Calculated properties

1. one hafnium atom incorporated on the titanium sublattice of Al3Ti at 1.3 Å below the aluminum-terminated (110) face: r²SCAN+rVV10 on rescaled rev-vdW-DF2 geometries (remark: the same calculation in rev-vdW-DF2 missed its lab check on pure metals; reference state: run without spin, though it may be magnetic) segregation energy (from the like site 4.0 Å deep, negative if this site is favored) -0.02 eV
2. uncovered (110) face of molybdenum, I atom (bonded to 3 Mo of the surface) of reacted EtI (split into C2H5 (on Mo) and I (on Mo)), adsorbed at an areal density of 0.89/nm²: RPBE ΔSCF on r²SCAN+rVV10 geometries (remark: not checked against measurements; other products may be lower) core-level I 3d5/2 binding-energy shift (relative to I bonded to C in gaseous EtI, after adding the adsorbate-free surface's work function) -1.70 eV
3. gaseous AlI2⁻, anion of: aluminium diiodide: ωB97M-V//ωB97X-D3(BJ) ground-state spin multiplicity 1
4. gaseous ZnC8H19NO in the saturated vapor over solid Zn2(C6H14NO)2(Et)2 (C6H14NO has SMILES CC([O-])CCN(C)C), molecular crystal, space group P-1, Z = 2 in the primitive cell: r²SCAN-D4//rev-vdW-DF2 (remark: the same calculation in rev-vdW-DF2 missed its lab check on differences between like compounds; melting and decomposition are ignored; this method overstates metal-organics' vapor pressures, on average over tenfold; the volume may be wrong, to judge by measurements) mole fraction (at the temperature where the vapor pressure is 1 Torr) 2.8e-05
5. Si + Sn system (two neutral atoms in free space), lowest potential curve found, separated-atom asymptote set to zero: scalar-relativistic ωB97M-V (remark: not checked against measurements) interaction energy (0.25 Å apart) 7537.1 eV, interaction energy (0.3 Å apart) 5020.5 eV, interaction energy (0.35 Å apart) 3490.9 eV, interaction energy (0.4 Å apart) 2458.4 eV, interaction energy (0.5 Å apart) 1309.9 eV, interaction energy (0.6 Å apart) 767.6 eV
6. a-In-Zn-O (cation ratio In:Zn = 1:1), O atom (bonded to 4 In; 3.77 Å from the defect) at an O vacancy (charge +2; the missing O was bonded to 3 In and 1 Zn; nearest metals Zn at 2.1 Å, In at 2.4 Å, In at 2.6 Å, In at 2.7 Å and Zn at 2.8 Å): r²SCAN (remark: such values missed their lab check; a learned potential made the glass) quadrupole coupling C_Q of ¹⁷O 1.97 MHz, field-gradient asymmetry η 0.64
7. rutile GeO2 (P4_2/mnm, No. 136), Cl-on-O substitution: HSE06 + a hydrogenic model with r²SCAN's band mass (remark: the host's gap may be too narrow; this method missed its lab check) transition level above valence band (+1/0) 3.78 eV, transition level below conduction band (+1/0) 0.02 eV
8. Cr3Si-type Nb3Pt, r²SCAN geometry: LAK (remark: the lattice has imaginary phonons at 295 K in one or more functionals) mean Fermi velocity 2.22 ×10⁵ m/s
9. amorphous HfO2 with 6.7×10¹⁴ OH/cm², reaction O-H* + MoCl5 → O-MoCl4* + HCl at a full inhibitor layer of butylphosphonic acid (bound by BuPO3H2 + OH* → PC4H10O3* + H2O; 3.3 per nm²), less one molecule per cell,, 1.19 nm² surface unit cell: HSE06-D3(BJ)//r²SCAN+rVV10 (remark: not checked against measurements; from a constrained structure, not a true saddle; one patch of a glass that a learned potential made) transition-state energy (relative to the separated reactants) -1.07 eV, activation barrier (from the adsorbed state) 0.46 eV, shift of the transition-state energy by the inhibitor (inhibited less uninhibited surface, each at its best site) 1.29 eV
10. α-cristobalite SiO2(101) with a single-silanol density of 4.9 nm⁻², band of the rock of CH3 bonded to N (mixed with the antisymmetric deformation of CH3 bonded to N; the 2nd highest in wavenumber of 5 such; one mode per cell) at the reacting site after the step O-H* + SiMe2(NMe2)2 → O-SiMe(NMe2)2* + CH4, 1.6 nm² supercell: GGA-PBEsol (remark: not checked against measurements; the product may have lower forms; rough, from few k-points) infrared intensity (per cell, summed over both in-plane directions) 48 km/mol
11. first intermediate in the aqueous cleavage of the Si-Si bond of SiH2(OH)-Si(OH)3 (a cluster model of silicon) by water, 3 further explicit waters, in pure water, associative path; at this point: adduct: B3LYP-D4/C-PCM Si-Si distance (bond to the leaving group) 2.356 Å
12. melt-quenched amorphous InGaZnO4 (quench rate 270 K/ps), O atom (bonded to 1 In, 1 Ga and 1 Zn; 2.71 Å from the defect) at interstitial H (charge -1; as H on metal; nearest metals Zn at 1.7 Å, In at 1.8 Å, Zn at 2.9 Å, Ga at 3.2 Å and In at 3.4 Å): HSE06 on r²SCAN geometries (remark: such values missed their lab check; a learned potential made the glass; usually not the lowest form at this charge; includes a lasting rearrangement of the glass) quadrupole coupling C_Q of ¹⁷O 4.32 MHz